Simulation summary

hexagonal close-packed Li, +2% strain along [11-20], no Poisson relaxation
functional: PBEsol
average DOS within approximately ±0.2 eV of the Fermi level: 0.495 states/eV per atom
Fermi-surface average of v_F: 7.636 10⁵ m/s

orthorhombic PtPdSi2 in Pmn2_1, #31, [100] axis strained uniaxially by -4.5%
functional: RPBE+SOC
average DOS within approximately ±0.2 eV of the Fermi level: 0.288 states/eV per atom